Calculated properties

compound  symmetry  system  theory  magnetic moment per atom [Bohr magnetons per atom]
TmZnSn2  P4/nmm  (101) facet, 4.0 Å thick  PBEsol  0.3
FeNi4Al  C2/m  (100) facet, 7.6 Å thick  LDA  0.7
MnNi2  -  (001)-oriented film, approximately 11 Å thick, {100} in cubic notation, with iron replacing the outermost manganese  BEEF-vdW  1.5
MgV4S8  F-43m  (001) facet, 14.6 Å thick  HSE06  0.5